{"formula": "β-Si3N4(0001) with 6.0 NH2 and 6.0 NH per nm²", "case": "band of the rock of NH2 bonded to Si (the lower in wavenumber of 2 such; 2 modes per cell) at the reacting site after the step Ru(dmbd)(CO)3 → Ru(dmbd)(CO)2* + CO (dmbd = 2,3-dimethylbutadiene), 1.5 nm² cell", "xc": "r2SCAN+rVV10", "remark": "such values missed their lab check in r2SCAN+rVV10; the product may have lower forms", "intensity-weighted ⟨ν̃_harm⟩ [1/cm]": 856, "harmonic wavenumber after deuteration (H → D) [1/cm]": 685}
{"formula": "(101)-oriented alpha-cristobalite SiO2 with 4.9 Q3 Si-OH surface sites per nm²", "case": "band of the Si-O stretch of OH bonded to Hf and Si (one mode per cell) at the reacting site after the step O-HfI3* + H → O-HfI2* + HI (earlier: HfI4 binds at O-H and loses I as HI), 1.6 nm² cell", "xc": "r2SCAN+rVV10", "remark": "such values missed their lab check in r2SCAN+rVV10; the product may have lower forms; less sure, as it couples to atoms that were held", "harmonic vibrational frequency [1/cm]": 808, "harmonic wavenumber after deuteration (H → D) [1/cm]": 795}
{"formula": "dimerized Si(100) slab (2×1 reconstruction, one terminal H per dimer atom)", "case": "band of the bend of CH bonded to two C and Hf (mixed with the C-C stretch of CH bonded to two C and Hf; the highest in wavenumber of 6 such; one mode per cell) at the reacting site after the step Si-H* + Hf(MeCp)2Me(OMe) → Si-Hf(MeCp)2(OMe)* + CH4, 1.2 nm² cell", "xc": "rev-vdW-DF2", "remark": "the product may have lower forms", "harmonic vibrational frequency [1/cm]": 1396}
{"formula": "a-InGaZnO4 (6.9 OH/nm²)", "case": "band of the antisymmetric C-H stretch of CH3 bonded to Al (2 modes per cell) at the reacting site before the step O-AlMe(OiPr)* + H2O → O-Al(OH)(OiPr)* + CH4 (earlier: AlMe2(OiPr) monomer binds at O-H and loses Me as CH4), 1.2 nm² cell", "xc": "r2SCAN+rVV10", "remark": "such values missed their lab check in r2SCAN+rVV10; one small patch, and a learned potential made the glass", "intensity-weighted ⟨ν̃_harm⟩ [1/cm]": 3083, "band position with Morse anharmonic correction [1/cm]": 2955, "harmonic wavenumber after deuteration (H → D) [1/cm]": 2278}